Calculated properties

K$_2$Cu$_4$Nb$_2$TeSe$_7$ in P1 (middle pair) was studied in r2SCAN, where its interaction energy of the pair (negative for attraction) equals -0.035 eV.
Within rVV10, Zr$_6$N$_7$Br in P1 (near pair) (remark: doubtful: it includes the strain energy of another functional's geometry) is found to have an interaction energy of the pair (negative for attraction) of -7.225 eV.
Ge2Si13As in P1 (middle pair) was studied in r2SCAN (remark: doubtful), where its interaction energy of the pair (negative for attraction) equals -0.006 eV.
Within HSE06, In$_8$MgSe$_7$ in P3m1 (well-separated dopants) (remark: doubtful: it includes the strain energy of another functional's geometry) is found to have an interaction energy of the pair (negative for attraction) of -1.284 eV.
Y$_2$NiPd$_7$P$_4$ in C2 (middle pair) was studied in HSE06 (remark: doubtful: it includes the strain energy of another functional's geometry), where its interaction energy of the pair (negative for attraction) equals 0.094 eV.
SrNi$_{10}$Au$_2$B$_6$ in P1 (well-separated dopants) was studied in r2SCAN-L (remark: doubtful: it includes the strain energy of another functional's geometry), where its interaction energy of the pair (negative for attraction) equals 0.057 eV.
Li6Nb2PO6 in P1 (far pair) was studied in BEEF-vdW (remark: doubtful: it includes the strain energy of another functional's geometry), where its interaction energy of the pair (negative for attraction) equals 0.004 eV.
Pd$_8$Al$_7$Ir in P1 (near pair) was studied in HISS (remark: doubtful: it includes the strain energy of another functional's geometry), where its interaction energy of the pair (negative for attraction) equals -0.993 eV.
Cd$_9$Se$_3$Te$_5$S in P3 (well-separated dopants) was studied in r2SCAN, where its interaction energy of the pair (negative for attraction) equals -0.032 eV.
Within PBEsol0, Hg$_6$Zn$_3$TeS$_5$Se$_3$ in P1 (near pair) (remark: doubtful: it includes the strain energy of another functional's geometry) is found to have an interaction energy of the pair (negative for attraction) of -0.126 eV.
Within optB88-vdW, Sc$_9$Ni$_3$PtAu$_5$ in Cm (near pair) (remark: doubtful: it includes the strain energy of another functional's geometry) is found to have an interaction energy of the pair (negative for attraction) of 0.242 eV.
Within PET-MAD-S 1.6 (machine-learned potential), YIn$_7$P$_8$ in Fmmm (near pair) is found to have an interaction energy of the pair (negative for attraction) of -0.138 eV.
W$_8$Ge$_2$GaSi$_{13}$ in Imm2 (well-separated dopants) was studied in r2SCAN (remark: doubtful: the reference from which the result counts may be unsound), where its interaction energy of the pair (negative for attraction) equals 0.284 eV.
Sr$_5$LuO$_{12}$ in P1 (middle pair) was studied in PBEsol (remark: doubtful: the cells may differ in a second way, such as a distortion that only some of them made, so their differences needn't come from the stated change), where its interaction energy of the pair (negative for attraction) equals -1.261 eV.
Within r2SCAN, Ca$_2$Ta$_{25}$C$_{27}$ in R$\bar{3}$m (well-separated dopants) (remark: doubtful) is found to have an interaction energy of the pair (negative for attraction) of -0.025 eV.
Ca4LaY3Te7S in C2/m (middle pair) was studied in HSE06 (remark: doubtful: it includes the strain energy of another functional's geometry), where its interaction energy of the pair (negative for attraction) equals 0.234 eV.